Calculated properties

At the DD-r2SCANH level, KHI2 (space group I4/mcm) (+1.5% biaxial strain in the (001) plane) shows a calculated minimum direct energy gap of 6.027 eV.
At the HSE06+D3(BJ) level, HgNO2 (space group #14) (at 1.5 GPa) (remark: doubtful: it relaxed to a cell whose proportions differ from the given one's by over 8%) shows a calculated minimum direct energy gap of 3.369 eV.
At the hybrid DFT (HSE06) level, NbLi3Se3Te (space group #160) shows a calculated minimum direct energy gap of 3.128 eV.
According to DFT (r2SCAN), SrAg6F8 (space group R-3) (-3% uniaxial strain along [1-100]) has a calculated minimum direct energy gap of 1.204 eV.
At the optB88-vdW level, MgMoN2 (space group P63/mmc) (+3% biaxial strain in the (0001) plane, other dimensions held) shows a calculated minimum direct energy gap of 1.486 eV.
At the HSE06+D3 level, SnF4 (space group #217) (remark: doubtful: two programs disagree under rVV10) shows a calculated minimum direct energy gap of 5.072 eV.
At the vdW-DF-cx level, H2Mg2O3 (space group P-3m1) shows a calculated minimum direct energy gap of 3.917 eV.
According to DD-r2SCANH, SeO2 (space group #26) (+3% uniaxial strain along [010]) has a calculated minimum direct energy gap of 6.792 eV.
At the hybrid DFT (HSE06) level, PdLiKCl6 (space group #149) (-1.6% biaxial strain in the (11-20) plane) shows a calculated minimum direct energy gap of 2.742 eV.
According to B3LYP, Cd6S2Te3Se (space group #8) has a calculated minimum direct energy gap of 1.253 eV.
At the MVS level, KTl2InBr4 (space group P2/m) (-2.4% biaxial strain in the (100) plane) shows a calculated minimum direct energy gap of 1.837 eV.
According to hybrid DFT (HSE06), Pt2Te2ClF3 (space group #1) has a calculated minimum direct energy gap of 2.178 eV.
At the DD-r2SCANH level, AlGaIn2P4 (space group #156) (at 8 GPa) shows a calculated minimum direct energy gap of 1.968 eV.
According to DD-PBE0, ZnBeTe2 (space group #160) (+1.5% biaxial strain in the (0001) plane) has a calculated minimum direct energy gap of 2.680 eV.
According to QSGW, BaYSe2F (space group P4/mmm) (-3% biaxial strain in the (001) plane) has a calculated minimum direct energy gap of 3.547 eV.
According to LAK, Sn2As2STe4 (space group P-3m1) has a calculated minimum direct energy gap of 0.483 eV.